DFT results

the reaction Hf(MeCp)2(CH3)* → Hf(MeCp)2* + CH3* on Hf/N-terminated HfN(100) | rev-vdW-DF2 | Hf-C bond length in the transition state (breaking bond) 3.99 Å | TS imaginary mode frequency with a frozen slab (absolute value) 100 1/cm | net atomic Bader charges summed over the adsorbate in the transition state -0.84 e | zero-point vibrational energy correction to the forward reaction barrier -0.08 eV